When orthorhombic Fe₂O₃ in Imma, orthorhombic is calculated with PBEsol+U, the change of the mean refractive index with pressure is 3.62 10⁻³ per GPa, the largest stress-optic coefficient is 10.44 per TPa, the largest acousto-optic figure of merit for longitudinal sound is 2.93 10⁻¹⁵ s³/kg and the largest Brillouin figure n⁷p²/ρv is 442.2 10⁻⁹ m² s/kg. When beta-Si3N4 in P63/m is calculated with r2SCAN, the change of the mean refractive index with pressure is -1.20 10⁻³ per GPa, the largest stress-optic coefficient is 3.07 per TPa, the largest acousto-optic figure of merit for longitudinal sound is 0.45 10⁻¹⁵ s³/kg and the largest Brillouin figure n⁷p²/ρv is 3.1 10⁻⁹ m² s/kg.